Simulation summary

cubic diamond (carbon), C–H complex (C_i–H_i), charge -1, Cs symmetry, atom: the defect's H, with 1 C as neighbours
functional: r2SCAN
Einstein frequency along the stiffest axis (all other atoms fixed): 3685 cm-1
second-highest vibrational wavenumber from the single-atom partial Hessian (all other atoms frozen): 1756 cm-1
Einstein wavenumber along the softest principal axis (all other atoms fixed): 1679 cm-1

beta-trisilicon tetranitride, C–C complex (C_N–C_Si), charge +1, C1 symmetry, atom: the defect's C nearest to C, with 1 C, 1 N and 2 Si as neighbours
functional: r2SCAN
remark: the structure may be metastable in r2SCAN
Einstein frequency along the stiffest axis (all other atoms fixed): 821 cm-1
second-highest vibrational wavenumber from the single-atom partial Hessian (all other atoms frozen): 764 cm-1
Einstein wavenumber along the softest principal axis (all other atoms fixed): 449 cm-1

c-elemental silicon, B–Na complex (B_Si–Na_i), charge 0, C3v symmetry, atom: the defect's Na, with 1 B and 9 Si as neighbours
functional: r2SCAN
Einstein frequency along the stiffest axis (all other atoms fixed): 342 cm-1
second-highest vibrational wavenumber from the single-atom partial Hessian (all other atoms frozen): 341 cm-1
Einstein wavenumber along the softest principal axis (all other atoms fixed): 329 cm-1

corundum (aluminum(III) oxide), F–N complex (F_O–N_O), charge 0, C1 symmetry, atom: the defect's F, with 4 Al as neighbours
functional: r2SCAN
Einstein frequency along the stiffest axis (all other atoms fixed): 444 cm-1
second-highest vibrational wavenumber from the single-atom partial Hessian (all other atoms frozen): 364 cm-1
Einstein wavenumber along the softest principal axis (all other atoms fixed): 290 cm-1